Ga4BN2As3 (R3m), on the lattice of Ga4BN2P3 by MS-PBEl => near-Fermi-level density of states (DOS, window half-width ≈ 0.2 eV) 0.130 states/eV per atom
Ir2B3 (P63/mmc) by HSE => near-Fermi-level density of states (DOS, window half-width ≈ 0.2 eV) 0.182 states/eV per atom
Y2Pb (P4/nmm) by DFT-LDA (remark: doubtful: the average over energy may be far from the value at the Fermi level itself, and can even change the other way) => near-Fermi-level density of states (DOS, window half-width ≈ 0.2 eV) 0.684 states/eV per atom
alpha-Sn (Fd-3m), +4.5% shear strain between [001] and [110] by SCAN => near-Fermi-level density of states (DOS, window half-width ≈ 0.2 eV) 0.084 states/eV per atom, ΔE vs. the undeformed cell 5.243 meV/atom, shearing stress 1.168 GPa
LuPt2Al2 (P4/nmm) by DFT-LDA (remark: doubtful) => near-Fermi-level density of states (DOS, window half-width ≈ 0.2 eV) 0.463 states/eV per atom
Ba4Ga3Ge (Pmm2) by r²SCAN => near-Fermi-level density of states (DOS, window half-width ≈ 0.2 eV) 0.935 states/eV per atom
C40 TiSi2, under uniaxial strain of +1% in the [1-100] direction by v2-sregTM => near-Fermi-level density of states (DOS, window half-width ≈ 0.2 eV) 0.394 states/eV per atom
Ta2WGe2 (P4/mbm), +3% biaxial strain in (001), no Poisson relaxation by r²SCAN => near-Fermi-level density of states (DOS, window half-width ≈ 0.2 eV) 0.536 states/eV per atom, average in-plane stress (tensile positive) 13.14 GPa
MnAl6Sn2 (P-62m) by DFT-LDA => near-Fermi-level density of states (DOS, window half-width ≈ 0.2 eV) 0.293 states/eV per atom, spin polarization P close to the Fermi level -0.51 %, largest single-site spin moment (m_max) 0.684 μB
Mo3Mg (Pm-3n), lattice fixed to that of Mo3Zn by MS-B86bl => near-Fermi-level density of states (DOS, window half-width ≈ 0.2 eV) 0.764 states/eV per atom
TiWMn (I4mm), +2% biaxial strain in (110), no Poisson relaxation by mBEEF (remark: doubtful: the differences between the cells may be largely numerical noise or rounding) => near-Fermi-level density of states (DOS, window half-width ≈ 0.2 eV) 0.420 states/eV per atom, ⟨vF⟩ 5.334 10⁵ m/s
FeNi5 (P4/mmm), under biaxial strain of +1% in the (001) plane by GGA-PBEsol => near-Fermi-level density of states (DOS, window half-width ≈ 0.2 eV) 1.277 states/eV per atom, spin polarization P close to the Fermi level -71.67 %, largest single-site spin moment (m_max) 2.614 μB, ΔE vs. the undeformed cell 1.804 meV/atom, average in-plane stress (tensile positive) 2.729 GPa
FeGa6Ge2 (P-62m), lattice fixed to that of FeAl6Ge2 by GGA-PBEsol => near-Fermi-level density of states (DOS, window half-width ≈ 0.2 eV) 0.324 states/eV per atom, Hill shear modulus 36.59 GPa, Young's modulus (Voigt–Reuss–Hill average) 97.86 GPa, elastic tensor component C11 157.8 GPa, elastic tensor component C12 99.57 GPa, elastic tensor component C13 63.23 GPa
HfZrIr6B (F-43m) by DFT-LDA => near-Fermi-level density of states (DOS, window half-width ≈ 0.2 eV) 0.396 states/eV per atom
Zr2WSi2 (P4/mbm), under biaxial strain of +2.4% in the (001) plane by TM => near-Fermi-level density of states (DOS, window half-width ≈ 0.2 eV) 0.320 states/eV per atom, ΔE vs. the undeformed cell 20.43 meV/atom, average in-plane stress (tensile positive) 7.915 GPa
Hf6VSb2 (P-62m), at 3 GPa by LAK => near-Fermi-level density of states (DOS, window half-width ≈ 0.2 eV) 0.683 states/eV per atom